First-principles data

According to r2SCAN on PBEsol geometries, randomly placed Cu atoms on Al sites in Al (space group Fm-3m) (25.0 per 100 lattice sites) has an approximate Al share of the projected DOS at the Fermi level of 51 % and an approximate Cu share of the projected DOS at the Fermi level of 49 %.
At the r2SCAN on PBEsol geometries level, randomly distributed substitutional Ir on Mo sites in molybdenum (space group Im-3m, No. 229) (c = 12.0/100 per lattice site) shows an approximate Mo share of the projected DOS at the Fermi level of 84 % and an approximate Ir share of the projected DOS at the Fermi level of 16 %.
According to r2SCAN on PBEsol geometries, randomly distributed substitutional F on Rh sites in elemental rhodium (space group Fm-3m, No. 225) (c = 2.9/100 per lattice site) (remark: many defects may have changed form on relaxing) has an approximate Rh share of the projected DOS at the Fermi level of 100 % and an approximate F share of the projected DOS at the Fermi level of 0.0 %.
According to r2SCAN on PBEsol geometries, randomly placed P atoms on Al sites in Al3Sc (space group Pm-3m) (5.8 per 100 lattice sites, or 8% of the Al sites) has an approximate Sc share of the projected DOS at the Fermi level of 63 %, an approximate Al share of the projected DOS at the Fermi level of 32 % and an approximate P share of the projected DOS at the Fermi level of 6 %.
According to DFT-PBEsol, randomly located nitrogen interstitial defects (N_i) in cobalt monosilicide (space group P2<sub>1</sub>3, No. 198) (defect-to-lattice-site ratio 3.1:100, initial spin moments aligned parallel) has an approximate Co share of the projected DOS at the Fermi level of 93 %, an approximate Si share of the projected DOS at the Fermi level of 5 % and an approximate N share of the projected DOS at the Fermi level of 2 %.
At the r2SCAN on PBEsol geometries level, randomly distributed substitutional Ar on Cu sites in copper (space group Fm-3m, No. 225) (c = 2.9/100 per lattice site) (remark: the lattice partly rebuilt itself on relaxing; a cell changed shape, which a film might not allow) shows an approximate Cu share of the projected DOS at the Fermi level of 99 % and an approximate Ar share of the projected DOS at the Fermi level of 1 %.
At the r2SCAN on PBEsol geometries level, randomly distributed substitutional Cu on Ta sites in tantalum(IV) carbide (space group Fm-3m, No. 225) (Ta-site fraction 6%, overall site fraction 2.9/100) shows an approximate Ta share of the projected DOS at the Fermi level of 78 %, an approximate C share of the projected DOS at the Fermi level of 18 % and an approximate Cu share of the projected DOS at the Fermi level of 4 %.
At the r2SCAN on PBEsol geometries level, randomly distributed substitutional Pd on Ta sites in elemental tantalum (space group Im-3m, No. 229) (c = 12.0/100 per lattice site) shows an approximate Ta share of the projected DOS at the Fermi level of 93 % and an approximate Pd share of the projected DOS at the Fermi level of 7 %.
According to r2SCAN on PBEsol geometries, randomly distributed substitutional Co on Ni sites in nickel disilicide (space group Fm-3m, No. 225) (Ni-site fraction 9%, overall site fraction 2.9/100) has an approximate Ni share of the projected DOS at the Fermi level of 60 %, an approximate Si share of the projected DOS at the Fermi level of 34 % and an approximate Co share of the projected DOS at the Fermi level of 6 %.